ZrTiMoCo (P4mm) was studied in r²SCAN (remark: doubtful: it includes the strain energy of another functional's geometry), where its formation enthalpy equals -0.14 eV/atom.
AgBiTe<sub>2</sub> (silver bismuth ditelluride) (P4/mmm, no. 123) was studied in HSE06 (remark: doubtful: it includes the strain energy of another functional's geometry), where its formation enthalpy equals -0.09 eV/atom.
YB<sub>2</sub>C<sub>2</sub> (P4/mbm, no. 127) was studied in revTPSS (remark: doubtful: it includes the strain energy of another functional's geometry), where its formation enthalpy equals -0.56 eV/atom.
Ni<sub>3</sub>BaSi (P4/nmm, no. 129) was studied in SevenNet-0 (machine-learned potential), where its formation enthalpy equals -0.22 eV/atom.
Within PET-OMat-S (machine-learned potential), AlIn<sub>4</sub>N<sub>5</sub> (Cm, no. 8) is found to have a formation enthalpy of -0.22 eV/atom.
Within OFR2, Al<sub>2</sub>Ta (Fddd, no. 70) (remark: doubtful: it includes the strain energy of another functional's geometry) is found to have a formation enthalpy of -0.09 eV/atom.
Within LDA, GaHgZr<sub>2</sub> (P4/mmm, no. 123) (remark: doubtful: it includes the strain energy of another functional's geometry) is found to have a formation enthalpy of -0.56 eV/atom.
Na<sub>2</sub>BrI (R-3m, no. 166) was studied in r²SCAN, where its formation enthalpy equals -1.75 eV/atom.
Within AM05, BiK<sub>5</sub>O<sub>5</sub> (C2/m, no. 12) (remark: doubtful: it includes the strain energy of another functional's geometry) is found to have a formation enthalpy of -1.25 eV/atom.
HfTiN (P4/nmm) was studied in HSE06, where its formation enthalpy equals -1.27 eV/atom.
Within LDA, PdO2F2 (P-1) (remark: doubtful: it includes the strain energy of another functional's geometry) is found to have a formation enthalpy of -0.97 eV/atom.
Ag<sub>2</sub>Rb<sub>5</sub>KBr<sub>4</sub> (C2/m, no. 12) was studied in LDA (remark: doubtful: it includes the strain energy of another functional's geometry), where its formation enthalpy equals -1.16 eV/atom.
Al<sub>5</sub>IrCoTa (P1, no. 1) was studied in PBEsol, where its formation enthalpy equals -0.37 eV/atom.
CoRb<sub>2</sub>F<sub>6</sub> (Fm-3m, no. 225) was studied in r²SCAN, where its formation enthalpy equals -2.49 eV/atom.
Within rev-vdW-DF2, WV3S2Se6 (P3m1) is found to have a formation enthalpy of -0.76 eV/atom.
Within HSE06, Al<sub>4</sub>Ni<sub>3</sub>Ru (P4/mmm, no. 123) is found to have a formation enthalpy of -0.80 eV/atom.
BaSrTiS4 (I4mm) was studied in r²SCAN, where its formation enthalpy equals -2.04 eV/atom.
Ag<sub>2</sub>LiCl<sub>3</sub> (Cmmm, no. 65) was studied in PBEsol (remark: doubtful: it relaxed to a cell whose proportions differ from the given one's by over 8%), where its formation enthalpy equals -0.88 eV/atom.
HfSe (P6<sub>3</sub>/mmc, no. 194) was studied in LDA, where its formation enthalpy equals -1.25 eV/atom.
Mo<sub>2</sub>W<sub>2</sub>STe<sub>7</sub> (P3m1, no. 156) was studied in MACE-MPA-0 (machine-learned potential) (remark: doubtful: it includes the strain energy of another functional's geometry), where its formation enthalpy equals -0.26 eV/atom.
Within PBEsol, Ba3SrNi2P2O12 (P-4m2) is found to have a formation enthalpy of -2.01 eV/atom.
Ti<sub>3</sub>NbP<sub>2</sub> (I4mm, no. 107) was studied in MS-PBEl, where its formation enthalpy equals -0.98 eV/atom.
C<sub>2</sub>HCl<sub>5</sub> (P2<sub>1</sub>/c, no. 14) was studied in r2SCAN+D3(BJ), where its formation enthalpy equals -0.32 eV/atom.
Within SevenNet-0 (machine-learned potential), Li2PbNb2O7 (I4/mmm) is found to have a formation enthalpy of -2.28 eV/atom.
Within AM05, CoAgRu6 (P2/m) (remark: doubtful: it includes the strain energy of another functional's geometry) is found to have a formation enthalpy of 0.28 eV/atom.
Within SevenNet-0 (machine-learned potential), Sn<sub>3</sub>AsO<sub>4</sub>F<sub>3</sub> (R3, no. 146) is found to have a formation enthalpy of -1.72 eV/atom.
TlCuSeS (P-4, no. 81) was studied in SCAN+rVV10 (remark: doubtful: it includes the strain energy of another functional's geometry), where its formation enthalpy equals -0.27 eV/atom.
Within MACE-MPA-0 (machine-learned potential), Cu<sub>3</sub>NbTi<sub>4</sub> (P4/mmm, no. 123) (remark: doubtful: it relaxed to a cell whose proportions differ from the given one's by over 8%) is found to have a formation enthalpy of -0.03 eV/atom.
Ni<sub>2</sub>TaSi<sub>2</sub> (I4/mmm, no. 139) was studied in LDA (remark: doubtful: it includes the strain energy of another functional's geometry), where its formation enthalpy equals -0.57 eV/atom.
In experiments on GeO2 (phase not stated), the formation enthalpy is -580 kJ/mol, or -2.004 eV/atom (298 K). Within LDA, GeO2 (I41/amd) is found to have a formation enthalpy of -1.84 eV/atom.
PbSnZn2Te4 (P3m1) was studied in PBEsol, where its formation enthalpy equals -0.21 eV/atom.
WTaS<sub>2</sub>Se<sub>2</sub> (R3m, no. 160) was studied in optB88-vdW (remark: doubtful: it includes the strain energy of another functional's geometry), where its formation enthalpy equals -0.95 eV/atom.